Simulation summary

formula & system & method & remark & cation-plane spacing d(7–8), numbered inwards from the face at the positive end of the polarisation [Å] \\
\hline
a free-standing (001) film of 8 cation layers cut from polar orthorhombic (Pca21) Hf0.5Zr0.5O2 & polar axis c, Hf and Zr in alternate planes, with 2 × (O replaced by 2 F) on each face per 26 Å² cell, faces named by its polarization as cut & r²SCAN+rVV10 & not checked against measurements; the film left that phase as it relaxed, and what it became depends on the search & 2.820 \\